At the r2SCAN with HSE06 band edges level, an interstitial Fe atom (Feᵢ) in ordered AlSb₀.₁₂₅As₀.₈₇₅ (space group F4̄3m) (ordered alloy, chemical potentials referenced to the elemental phases) (remark: a lower state may be missing; not checked against measurements) shows a formation energy with Fermi level in mid gap of 1.90 eV and a most stable charge with Fermi level in mid gap of 1 e. At the rev-vdW-DF2 with HSE06 band edges level, Pb-site Co (Co_Pb) in antiferroelectric PbZrO₃ (lattice site 4g, 4 bonds to O averaging 2.50 Å, μ = μ(pure element) for each exchanged species) (remark: not checked against measurements) shows a formation energy with Fermi level in mid gap of 2.00 eV and a most stable charge with Fermi level in mid gap of 0.00 e. According to rev-vdW-DF2 with HSE06 band edges, Ga-site Bi (Bi_Ga) in ordered Ga₀.₂₅Al₀.₇₅P (space group P4̄3m) (ordered alloy, chemical potentials referenced to the elemental phases) (remark: not checked against measurements) has a formation energy with Fermi level in mid gap of 2.57 eV and a most stable charge with Fermi level in mid gap of 0.00 e. According to rev-vdW-DF2 with HSE06 band edges, an interstitial N atom (Nᵢ) in zircon-type HfSiO₄ (each chemical potential set to the energy per atom of the pure element) (remark: a lower state may be missing; not checked against measurements) has a formation energy with Fermi level in mid gap of 4.72 eV and a most stable charge with Fermi level in mid gap of -1 e. At the HSE06 hybrid DFT level, In-site Sb (Sb_In) in ordered In₀.₂₅Al₀.₇₅P (space group P4̄3m) (ordered alloy, chemical potentials referenced to the elemental phases) (remark: not checked against measurements) shows a formation energy with Fermi level in mid gap of 2.20 eV, a most stable charge with Fermi level in mid gap of 2 e, a formation energy with Fermi level at valence band top (charge +2) of -0.20 eV, a formation energy with Fermi level at valence band top (charge +1) of 1.06 eV, a formation energy with Fermi level at valence band top (charge 0) of 2.72 eV and a formation energy with Fermi level at valence band top (charge -1) of 5.04 eV. According to HSE06 hybrid DFT, interstitial C in InAl3As4 (space group P-43m) (an ordered alloy, with the pure elements as reservoirs) (remark: a lower state may be missing; not checked against measurements) has a formation energy with Fermi level in mid gap of 4.53 eV, a most stable charge with Fermi level in mid gap of 0.00 e, a formation energy with Fermi level at valence band top (charge +1) of 3.64 eV, a formation energy with Fermi level at valence band top (charge 0) of 4.53 eV, a formation energy with Fermi level at valence band top (charge -1) of 5.91 eV and a formation energy with Fermi level at valence band top (charge -2) of 7.92 eV. At the HSE06 hybrid DFT level, Ta-site Ba (Ba_Ta) in Aurivillius-phase SrBi₂Ta₂O₉ (space group Cmc2₁) (each chemical potential set to the energy per atom of the pure element) (remark: a hybrid suits this metal reservoir poorly; not checked against measurements) shows a formation energy with Fermi level in mid gap of 7.55 eV, a most stable charge with Fermi level in mid gap of -3 e, a formation energy with Fermi level at valence band top (charge +1) of 7.05 eV, a formation energy with Fermi level at valence band top (charge -1) of 9.45 eV and a formation energy with Fermi level at valence band top (charge -3) of 13.18 eV. At the r2SCAN with HSE06 band edges level, Zr on C's site in Si2CN4 (space group Aea2) (with the pure elements as reservoirs) (remark: not converged with the cell's size; not checked against measurements) shows a formation energy with Fermi level in mid gap of -0.26 eV and a most stable charge with Fermi level in mid gap of 0.00 e. According to rev-vdW-DF2 with HSE06 band edges, Al-site Cd (Cd_Al) in ordered Ga₀.₈₇₅Al₀.₁₂₅As (space group F4̄3m) (ordered alloy, chemical potentials referenced to the elemental phases) (remark: not checked against measurements) has a formation energy with Fermi level in mid gap of 1.31 eV and a most stable charge with Fermi level in mid gap of -1 e. According to r2SCAN+rVV10 with HSE06 band edges, Au on Mo's site in 2H-MoTe2 (space group P63/mmc) (with the pure elements as reservoirs) (remark: not checked against measurements) has a formation energy with Fermi level in mid gap of 3.39 eV and a most stable charge with Fermi level in mid gap of 0.00 e. At the r2SCAN+rVV10 with HSE06 band edges level, interstitial Ag in Al2SbAs (space group P-4m2) (an ordered alloy, with the pure elements as reservoirs) (remark: a lower state may be missing; not checked against measurements) shows a formation energy with Fermi level in mid gap of 1.24 eV and a most stable charge with Fermi level in mid gap of 1 e. According to rev-vdW-DF2 with HSE06 band edges, Al-site As (As_Al) in ordered Ga₀.₅Al₀.₅Sb (space group P4̄m2) (ordered alloy, chemical potentials referenced to the elemental phases) (remark: not checked against measurements) has a formation energy with Fermi level in mid gap of 1.62 eV and a most stable charge with Fermi level in mid gap of 0.00 e.